First-principles data

Compound; Symmetry; System; Functional; Remark; Result
Ge_Ga defect near the interface between amorphous Al2O3 and the amorphous InGa3Zn2O8 beneath it; -; a-InGa3Zn2O8 side, 0.6 Å from interface 1, site with 4 O nearest neighbors; r²SCAN; "one site in one model; shallow levels aren't counted"; stable charge state q for any E_F in the a-InGa3Zn2O8 gap 1 e
NbC; Fm-3m; Cd migration by the interstitial mechanism; r²SCAN; not checked against measurements; "3D migration barrier 3.21 eV; highest saddle-point energy along the Cd diffusion path relative to bulk Cd 13.46 eV; relative energy of the true interstitial configuration, referenced to the most stable configuration with the atom on a host site 1.47 eV; migration barrier for purely interstitial diffusion, without occupying a host lattice site 1.74 eV"
the transition state of the gas-phase protolysis TiF4 + PH3 → Ti(PH2)F3 + HF; -; singlet path; ωB97X-D3(BJ); -; "distance between the Ti and F atoms of the bond being broken 2.04 angstrom; Mayer bond order of the scissile titanium–fluorine bond 0.46; distance between the H and P atoms of the bond being broken 1.70 angstrom; Mayer bond order of the scissile hydrogen–phosphorus bond 0.42; incipient Ti–P bond distance 2.66 angstrom; Mayer bond order of the incipient Ti···P bond 0.74"
gas-phase ion-pair formation e⁻ + MgPhCl → MgCl⁻ + Ph⁺ + e⁻; -; -; PBE0-D3(BJ)//ωB97X-D3(BJ); not checked against measurements; 0 K thermochemical limit for the reaction 9.65 eV
uncovered (110) face of molybdenum; -; "band of the Al-C stretch of CH3 bonded to Al and Mo (mixed with the Mo-C stretch of CH3 bonded to Al and Mo; one mode per cell) at the reacting site after the step AlHMe2 → AlMe2* + H*, cell area 1.1 nm²"; rev-vdW-DF2; "such values missed their lab check in r2SCAN+rVV10; the product may have lower forms"; band position (harmonic approximation) 449 1/cm
clean Ta(110) single-crystal surface; -; ordered monolayer of the thiol C6H5F9S (R-SH → RS* + ½ H2, R = 1H,1H,2H,2H-perfluorohexyl), surface density 3.72 molecules per nm², 2 in each cell; optB88-vdW on rev-vdW-DF2 geometries; "this kind of calculation missed its lab check; such changes were mostly too negative; noisy by about 0.05 eV"; overlayer-induced change in work function ΔW -0.43 eV
Cl at the coincidence-site-lattice interface Ru(0001)/bcc Ta(110); -; areal solute density 1/0.76 nm⁻², commensurate 6:5 surface cells, θ = 19.5°, ε(Ta) = 0.2%, -1.8%; r²SCAN; "not checked against measurements; an idealized interface, with no sites tried inside the Ta; the conductor would break within itself first"; surface segregation energy, substitutional solute in bulk Ru to the Ru fracture surface, negative if bound -6.37 eV
cubic silver; Fm-3m, No. 225; stretched along [211], otherwise unconstrained; r²SCAN; past the first instability in r2SCAN; "interatomic distance for the most elongated Ag–Ag neighbor pair under 10% tensile strain 3.106 angstrom; interatomic distance for the most elongated Ag–Ag neighbor pair under 12.5% tensile strain 3.160 angstrom; interatomic distance for the most elongated Ag–Ag neighbor pair under 15% tensile strain 3.215 angstrom; interatomic distance for the most elongated Ag–Ag neighbor pair under 17.5% tensile strain 3.271 angstrom; interatomic distance for the most elongated Ag–Ag neighbor pair under 20% tensile strain 3.327 angstrom"
amorphous In-Zn oxide (In:Zn = 2:1); -; In atom (bonded to 4 O at 2.03 to 2.15 Å), defect-free, quenched sample 8; LAK on r2SCAN geometries; "such values missed their lab check, which had only other elements; a learned potential made the glass"; ¹¹⁵In nuclear quadrupole coupling constant (C_Q) -325 MHz
a-GaZnO (Ga:Zn = 2:1); -; O atom (bonded to 2 Ga and 1 Zn at 1.83 to 1.97 Å), non-defective cell, melt-quench realization 5; r2SCAN with semicore states; "such values missed their lab check; a learned potential made the glass"; oxygen-17 quadrupolar coupling C_Q 5.11 MHz
beta-silicon nitride; P6_3/m, No. 176; silicon-site technetium, net magnetization 2 μB (q = +1), 1 μB (q = 0); DD-r2SCAN; -; "trap level E_t − E_v (+/0) 2.22 eV; donor ionization energy (+/0) 4.73 eV"
subsurface hydrogen occupying an interstitial position in Si-terminated ZrSi2(021); -; axes c < a < b, 1.6×10¹⁴ H atoms/cm², most stable site 2.58–5.16 Å deep; r2SCAN+rVV10 on rescaled rev-vdW-DF2 geometries; the same calculation in rev-vdW-DF2 missed its lab check on pure metals; "energy change per hydrogen atom absorbed from H2 gas (negative if energy is released) 0.64 eV; energy referenced to hydrogen adsorbed on the surface 1.21 eV"
pristine (001) facet of m-HfO2; -; "surface Hf atom (bonded to 6 O, and to F of the adsorbate; 1.2 Å below the adsorbate-free surface's top heavy atom) beside reacted XeF2 (split into Xe (on Hf) and 2 × F (on Hf)), at a coverage of 0.95/nm²"; HSE06 ΔSCF on r2SCAN+rVV10 geometries; "its lab check passed, but had no case like this; the surface is metastable, as it has a lower form; its calibration, in a metal, may not carry over; other products may be lower; less sure for a transition metal in a compound"; Hf 4f7/2 core ionization energy (relative to the vacuum level of the surface with no adsorbate, calibrated using one experimental peak) 22.11 eV
tetragonal strontium titanate; -; titanium-site aluminum, net magnetization 2 μB (q = +1), 1 μB (q = 0); DD-r2SCAN + one-dimensional multiphonon theory with HSE06 coupling; "one charge is never the lowest (negative U); the carrier changes its orbital on the way; depends on the cell's size; may include a distortion of the host itself; from an extrapolated curve; such values missed their lab check badly, and real capture can be far faster"; direct non-radiative multiphonon capture cross-section for holes at room temperature, defect initially in charge state 0 4.3e-15 cm²
reaction Cu(hfac)(vtms)* → Cu(CF3C(O)CC(CF3)O)(vtms)* + H* on Al-terminated θ-CuAl2(001) precovered with 13.7 H per nm²; -; 1.83 nm² cell, hfac: hexafluoroacetylacetonate, vtms: vinyltrimethylsilane, SiC5H12; harmonic transition-state theory on RPBE//rev-vdW-DF2; "the surface itself rearranges; the layer rearranges into a higher form than its reference, and a lower one may exist; it may split as it lands; the barrier may be far too high, as the path may not begin at the reactant's lowest pose; may include a further rebuilding of the surface; may be too fast, as any rise to the separated fragments isn't counted"; "log10 k_f(200 °C) in s⁻¹ -21.7; log10 k_f(300 °C) in s⁻¹ -15.6; log10 k_f(400 °C) in s⁻¹ -11.3"
PtAl2; Fm-3m; Rh migration by the vacancy mechanism, on Al's site, paired with a vacancy of Al; optB86b-vdW on r2SCAN geometries; not checked against measurements; solute–vacancy binding energy (positive = attractive) 0.92 eV
wurtzite GaN with Ca on 12.5% of the cation sites and Ge on 12.5% of the cation sites; -; stress-free, one quasi-random Ga36Ca6Ge6N48 cell, uniform polarization reversal through the layered hexagonal structure; GGA-PBEsol; "the same calculation in r2SCAN+rVV10 missed its lab check; real films switch at far lower fields"; "E_c,int from the path's maximum slope, forward direction 37.5 MV/cm; intrinsic coercive field from max. dE/dP along the path, backward switching 37.7 MV/cm"
a free-standing (001) film of 6 cation layers cut from polar orthorhombic (Pca21) Hf0.5Zr0.5O2; -; polar axis c, Hf and Zr in alternate planes, 1×2 cell, with 2 × (OH⁻ added on the positive face and H⁺ added on the negative face), doped with 1 Y for Hf and 1 interstitial H per 53 Å² cell, dopants in the outermost cation layer at the polarization's negative face; one-shot HSE06 on r2SCAN+rVV10 orbitals and geometries; "not checked against measurements; sensitive to the arrangement of H; the k-mesh can miss a band edge"; "ionization energy at the positive polar face 7.59 eV; ionisation energy at the polarisation's negative face 6.38 eV; electron affinity (positive polarization face) 2.34 eV; electron affinity of the negative polar surface 1.13 eV; calculated E_gap (counting any surface states) 5.25 eV"
a-GaZnO (Ga:Zn = 1:5); -; "Zn atom (bonded to 3 O; to 4 O without the defect; 1.83 Å from the defect) at an O vacancy (charge 0; the missing O was bonded to 1 Ga and 3 Zn; nearest metals Zn at 1.4 Å, Zn at 1.8 Å, Zn at 1.9 Å, Ga at 3.0 Å and Zn at 3.4 Å)"; r²SCAN; "such values missed their lab check; a learned potential made the glass; includes a lasting rearrangement of the glass"; "C_Q(⁶⁷Zn) 22.8 MHz; asymmetry η_Q of the quadrupole coupling tensor 0.82"
the reaction cyclo[CH2CH2CH2CH2CH2CH2CHCH]* → cyclo[CH2CH2CH2CHCH2CH2CHCH]* + H* on Ir(100); -; -; harmonic transition-state theory on rev-vdW-DF2; this method missed its lab check on barriers; "log10 k_f(200 °C) in s⁻¹ 7.5; log10 k_f(300 °C) in s⁻¹ 8.3; log10 k_f(400 °C) in s⁻¹ 8.9; log10 of the site-normalized backward rate constant in s⁻¹ at unit coverages, 300 °C 5.9; log10 of the probability of reaction per surface impingement from the gas at 300 °C 0.0"
cubic silicon; Fd-3m, No. 227; cleavage along a (111) plane doped with Ge at Si sites, 7.8 Ge atoms/nm² (1 per primitive in-plane cell), charge-neutral supercell, cleaved between atomic layers 2.36 Å apart; PBEsol on rescaled r2SCAN geometries; not checked against measurements; "change in work of separation per Ge solute atom vs. the undoped crystal, without surface relaxation -0.18 eV; rigid-block cohesive strength estimated at the separation of maximum traction in r2SCAN 20.0 GPa; relative change in peak traction compared with the pure crystal, estimated at the r2SCAN peak opening -6.5 %"
rhombohedral yttrium oxyfluoride; -; fluorine-site phosphorus; DD-RSH-CAM; -; displacement of P from the lattice site in charge state +4 2.10 angstrom
isolated Hf adatom on the bare ZrN(100) surface; -; -; RPBE; "the same calculation in r2SCAN+rVV10 missed its lab check on metal adatoms; the program warned about an electronic state"; adatom adsorption energy, E_ads = E(slab+atom) − E(slab) − E(atom) -3.354 eV
In2O3 (amorphous); -; reaction In-O + H2 → In-H + H-O of one molecule with one In-O bond, for one 2.23 Å bond chosen as representative, with 6 O around the In under attack and 4 In around the leaving O, at 101°, 103° and 114° to the bond; r2SCAN+rVV10; a learned potential made the glass; "calculated gamma-point energy gap of the simulation cell before exposure to the molecule 1.18 eV; calculated cell bandgap at the Γ point with the molecule adjacent, prior to reaction 1.24 eV"
4H-SiC; P63mc; N on C's site next to P on Si's site, 4H polytype, charge 0, Cs symmetry, local vibrational mode: the highest of 3, mostly of atoms other than the defect's P and N, in a phonon gap; RPBE at r2SCAN's lattice; its lab check passed, but had no case like this; harmonic wavenumber ν̃ 692 1/cm
the gas-phase abstraction Cu(Me-amd) + O → Cu(CH3NC(CH3)NCH2) + OH; -; Me-amd: N,N'-dimethylacetamidinate; CCSD(T)//ωB97X-D3(BJ); the same calculation in ωB97M-V missed its lab check on transition metals' reaction enthalpies; ΔH_r(T = 298 K) -92.4 kJ/mol
bromine-terminated germanium (111) with one Ge-Br bond per top-layer atom; -; etch step (*Ge)3GeBr + H(g) → (*Ge)2GeHBr + *Ge• (H• breaking the Ge-Ge back bond), 1.25 nm² surface cell; RPBE//r2SCAN+rVV10; "r2SCAN+rVV10 missed its lab check on barriers; a lower path may exist; for an etchant aimed at that atom, though a free one may go elsewhere; semilocal DFT tends to lower or remove radicals' barriers; the saddle may be that of another motion"; "energy barrier from the adsorbed reactants to the transition state 0.39 eV; barrier height relative to the separated reactants 0.45 eV; back-reaction barrier 0.95 eV; overall energy barrier (largest rise from any state to a later one) 0.45 eV"
bare Au(111); -; reaction WCl5 → WCl4* + Cl* (dissociative adsorption), 1.16 nm² cell; rev-vdW-DF2//r2SCAN+rVV10; r2SCAN+rVV10 missed its lab check on barriers; "activation barrier from the adsorbed state 0.59 eV; transition state energy with respect to the isolated reactants -0.21 eV; reverse barrier height E_b,rev 0.31 eV; overall energy barrier (largest rise from any state to a later one) 0.59 eV"
free-standing rs-GaN(110) (bulk space group Fm-3m, thickness of 10 cation layers); -; (2×2) surface cell of 50 Å², 3 H2O adsorbed per side; PBEsol on r2SCAN+rVV10 geometries; "not checked against measurements; the film's outer layers changed phase"; "surface excess energy per unit area relative to the parent crystal and gaseous H2O at 0 K, averaged over both sides -1.367 J/m²; E − E(bulk P63mc wurtzite + free H2O) at 0 K 658.6 meV per cation"
O interstitial near the amorphous ZrO2/amorphous Al2O3 interface; -; 1.5 Å into the amorphous Al2O3 from interface 1, bonded to 1 Al + 3 Zr at charge +2, bonded to 3 Al + 1 Zr at charge -2, Fermi level at the VBM of amorphous ZrO2, against O2 molecules; r²SCAN; "one site in one model; not checked against measurements"; E_f (q = 0) 0.30 eV
orthorhombic titanium monosilicide; Pnma, No. 62; migration of the bromine interstitial, Br replacing Si by kick-out at equilibrium, rate-limiting saddle for [010] diffusion, Br first shell 2 Si + 4 Ti, Ti host atoms displaced off ideal sites; r²SCAN; -; "energy ħω of the lower of the two Br modes transverse to the diffusion path (frozen lattice) 30 meV; energy ħω of the higher of the two Br modes transverse to the diffusion path (frozen lattice) 42 meV"
wet-etch step in which aqueous F⁻ breaks the Hf-N bond of HfF3-NH2 (a surface cluster model of surface-oxidized hafnium nitride); -; explicit solvation by 3 further H2O, 1 mol dm⁻³ etchant, mechanism in which the metal first coordinates the new ligand; B3LYP-D4/C-PCM; "this method missed its lab check; the metal has fewer neighbors than in many solids, so may react far more easily than its film; the metal may hold too few waters; ωB97M-V's barriers on metals are below measured ones"; ΔG at 25 °C from the lower to the upper of the two points defining the ωB97M-V barrier 58.8 kJ/mol